Calculated properties

pristine Cu(111), reaction C4H11O3Si* + H2O → Si(nBu)(OH)3 + OH* at a full inhibitor layer of butyltrihydroxysilane (bound by Si(nBu)(OH)3 → SiC4H11O3* + ½ H2; 5.4 per nm²), 1.48 nm² cell / RPBE//r2SCAN+rVV10 (remark: r2SCAN+rVV10 missed its lab check on layers' densities and losses; a higher saddle may lie on the way; a lower path may exist) / TS energy relative to separated reactants 0.82 eV / maximum activation energy from any minimum along the reaction path -0.04 eV
amorphous HfO2 with 6.7 OH per nm², reaction [C6H6N]* + HfCp(OMe)3 → OMe* + [C6H6N]Hf(C5H5)(OMe)2 (HfCp(OMe)3 = (cyclopentadienyl)trimethoxohafnium) at a full inhibitor layer of aniline (bound by aniline + OH* → C6H6N* + H2O; 4.2 per nm²), less one molecule per cell,, 1.19 nm² cell / ωB97M-V//r2SCAN+rVV10 (remark: not checked against measurements; from a constrained structure, not a true saddle; one patch of a glass that a learned potential made; the products lie above the transition state) / TS energy relative to separated reactants -0.40 eV
amorphous InGaZnO₄ with 6.9 OH per 100 Å² of surface, reaction Hf(OtBu)4 → Hf(OtBu)3* + OtBu* (with one of the surface's OH pulled off it and onto the Hf in the product's settled form; Hf(OtBu)4 = tetrakis(tert-butoxo)hafnium), 2.33 nm² cell / r2SCAN+rVV10 (remark: this method missed its lab check on barriers; a lower path may exist; one patch of a glass that a learned potential made; the slab has a lower form) / TS energy relative to separated reactants -1.19 eV
amorphous WO3 with 4.1 OH per nm² (a model of tungsten's native oxide), reaction [C4H9O3P]H* + Hf(NMe2)4 → [C4H9O3P]Hf(NMe2)3* + HNMe2 (Hf(NMe2)4 = tetrakis(dimethylamido)hafnium) at a full inhibitor layer of butylphosphonic acid (bound by BuPO3H2 + OH* → PC4H10O3* + H2O; 1.4 per nm²), 1.46 nm² cell / HSE06-D3(BJ)//r2SCAN+rVV10 (remark: not checked against measurements; from a constrained structure, not a true saddle; its electronic state is in doubt; may be too low, as electrons probably enter the slab's coarsely sampled conduction band; one patch of a glass that a learned potential made; the true top may be higher) / TS energy relative to separated reactants -1.15 eV
pristine Mo(110), reaction MoF6 → MoF4* + F* + F* at a full inhibitor layer of acetylacetone (enol) (bound by Hacac → C5H7O2* + ½ H2; 3.3 per nm²), 1.54 nm² cell / optB88-vdW//r2SCAN+rVV10 (remark: not checked against measurements; the inhibitors move aside, over an unknown barrier) / TS energy relative to separated reactants -0.67 eV / adsorbed-product state energy with respect to the isolated reactants -0.97 eV
pristine Ru(0001), reaction Cu(dmap)2 → C10H23CuN2O2* + H* (by C-H scission; Cu(dmap)2 = bis(1-dimethylamino-2-propoxo)copper), 1.57 nm² cell / optB88-vdW//r2SCAN+rVV10 (remark: r2SCAN+rVV10 missed its lab check on barriers; other bonds change too) / TS energy relative to separated reactants -3.30 eV
a-Si₃N₄ surface bearing 4.3 NH₂ groups and 4.3 NH groups per nm², reaction [C6H5O]* + HfCl4 → Cl* + [C6H5O]HfCl3 at a full inhibitor layer of phenol (bound by phenol → C6H5O* + H*; 1.7 per nm²), less one molecule per cell,, 1.16 nm² cell / optB88-vdW//r2SCAN+rVV10 (remark: not checked against measurements; an unconfirmed saddle; its edge-sharing tetrahedra may be unusually reactive; one patch of a glass that a learned potential made; the slab has a lower form) / TS energy relative to separated reactants 0.14 eV / ΔE‡ (from the adsorbed state) 2.14 eV
clean TiN(100), reaction Y(MeCp)3 → C18H20Y* + H* (by C-H scission, on the surface's metal atoms; Y(MeCp)3 = tris(methylcyclopentadienyl)yttrium) at a full inhibitor layer of butanethiol (bound by BuSH → C4H9S* + ½ H2; 5.6 per nm²), 1.78 nm² cell / optB88-vdW//r2SCAN+rVV10 (remark: not checked against measurements; from a constrained structure, not a true saddle; the inhibitors move aside, over an unknown barrier; the reference layer relaxed to a lower form) / TS energy relative to separated reactants 4.72 eV / inhibitor-induced shift in transition-state energy (inhibited minus uninhibited surface, each at its best site) 4.78 eV
pristine NiSi(010) in the Pnma setting, where b is the smallest lattice parameter, reaction [C6H5N]H* + Hf(NMe2)4 → [C6H5N]Hf(NMe2)3* + HNMe2 (Hf(NMe2)4 = tetrakis(dimethylamido)hafnium) at a full inhibitor layer of aniline (bound by aniline → C6H6N* + H*; 2.7 per nm²), 1.13 nm² cell / rev-vdW-DF2//r2SCAN+rVV10 (remark: not checked against measurements; an unconfirmed saddle; other bonds change too; the slab has a lower form) / TS energy relative to separated reactants 0.44 eV / ΔE‡ (from the adsorbed state) 1.37 eV
Si₀.₅Ge₀.₅(100) surface in which each Si–Ge dimer has OH on Si and H on Ge, with the OH alternating between the two sides of the row, reaction Ge-H* + MoOCl4 → Ge-Cl* + MoHOCl3, 1.22 nm² cell / HSE06-D3(BJ)//r2SCAN+rVV10 (remark: r2SCAN+rVV10 missed its lab check on barriers; one random arrangement of the alloy) / TS energy relative to separated reactants -0.85 eV
hydroxylated wurtzite ZnO(0001), with 5.6 bridging OH per nm², reaction O-H* + HfCl4 → O-HfCl3* + HCl at a full inhibitor layer of (dimethylamino)trimethylsilane (bound by SiMe3(NMe2) + H* → SiC3H9* + C2H7N; 2.8 per nm²), 1.44 nm² cell / ωB97M-V//r2SCAN+rVV10 (remark: not checked against measurements; a surface atom is drawn up, over an unknown barrier; from a constrained structure, not a true saddle; other bonds change too; the polar slab has an unscreened field; the top may be a constrained point on the way into the layer) / TS energy relative to separated reactants 0.08 eV / inhibitor-induced shift in transition-state energy (inhibited minus uninhibited surface, each at its best site) 2.98 eV
amorphous SiO₂ with 4.1 OH per 100 Å² of surface, reaction O-H* + GaMe3 → O-GaMe2* + CH4 (GaMe3 = trimethylgallium) at a full inhibitor layer of (dimethylamino)trimethylsilane (bound by SiMe3(NMe2) + H* → SiC3H9* + C2H7N; 2.8 per nm²), less one molecule per cell,, 1.45 nm² cell / r2SCAN+rVV10 (remark: not checked against measurements; one patch of a glass that a learned potential made; the slab has a lower form) / TS energy relative to separated reactants 0.20 eV / ΔE‡ (from the adsorbed state) 0.85 eV / inhibitor-induced shift in transition-state energy (inhibited minus uninhibited surface, each at its best site) 0.63 eV / adsorbed-product state energy with respect to the isolated reactants -1.73 eV / ΔE_rxn (separated reactants → separated products) -1.54 eV